Simulation summary

r2SCAN ΔSCF predicts that Bi on Si's site next to S on Si's site in diamond cubic Si [Fd-3m] (charge +1, atom: Bi with 3 Si at 2.63 Å and 1 S at 3.16 Å, part of the defect) (remark: such values missed their lab check, which had only other elements; one k-point can split like atoms by about 0.3 eV; the frozen core may make Bi's shifts too large) has a ΔE<sub>B</sub>(Bi 4f) relative to Bi_Si (q = +1) of -0.77 eV, an initial-state term of ΔE<sub>B</sub>(Bi 4f) (reference: Bi on the Si site, defect charge +1) of -0.77 eV and a final-state screening term in ΔE<sub>B</sub>(Bi 4f) relative to Bi_Si(q = +1) of 0.00 eV.